Simulation summary

At the LC-ωPBE-D3(BJ)/SMD//B3LYP-D4 level, the aqueous oxidation of the Si-Si bond of SiH2(OH)-Si(SiH3)3 (a cluster model of silicon) by H2O2 (3 further explicit waters, etchant at 1 mol/L, multistep oxidation) (remark: this method missed its lab check) shows a Gibbs energy of the reactant complex relative to the separated reactants (25 °C) of 22.6 kJ/mol, a Gibbs energy of the first transition state relative to the separated reactants (Si-O forms and H transfer, 25 °C) of 78.1 kJ/mol, a Gibbs energy of the second intermediate relative to the separated reactants (adduct, 25 °C) of 39.9 kJ/mol, a Gibbs energy of the third transition state relative to the separated reactants (Si-O forms, Si-Si breaks, O-O breaks and H transfer, 25 °C) of 107.6 kJ/mol and a Gibbs energy of the product complex relative to the separated reactants (25 °C) of -469.4 kJ/mol.
According to transition-state theory on ωB97M-V//r²SCAN+rVV10, the reaction RuCpEt(CO)2 → Ru(C5H5)Et(CO)* + CO (RuCpEt(CO)2 = dicarbonyl(cyclopentadienyl)(ethyl)ruthenium) at a full inhibitor layer of acetic acid (bound by AcOH + OH* → C2H3O2* + H2O; 0.7 per nm²) on methylated amorphous SiO2 (a model of SiOCH), with 2.8 Si-CH3 and 1.4 OH per nm² (1.45 nm² cell, gas at 10 Pa) (remark: not checked against measurements; from a constrained structure, not a true saddle; one patch of a glass that a learned potential made; the slab may have a lower form; with estimated vibrations) has a log10 of the net rate per site in s⁻¹, ignoring competing reactions (150 °C) of -18.1, a log10 of the net rate per site in s⁻¹, ignoring competing reactions (250 °C) of -15.0 and a log10 of the net rate per site in s⁻¹, ignoring competing reactions (350 °C) of -12.8.
According to scalar-relativistic CCSD(T), a free pair of neutral oxygen and fluorine atoms (lowest state identified, atoms colliding head-on, vs. initial relative kinetic energy) (remark: not checked against measurements) has a distance of closest approach (at 3000 eV) of 0.1465 Å.
According to DFT-r2SCAN, S substituting for Ni at the Σ5 (310)[001] symmetric tilt grain boundary in fluorite NiSi2 (substituting on the most compressed Ni site, one solute atom per 0.92 nm²) (remark: not checked against measurements) has a segregation energy from a substitutional site in bulk NiSi2 (negative if bound) of -0.75 eV.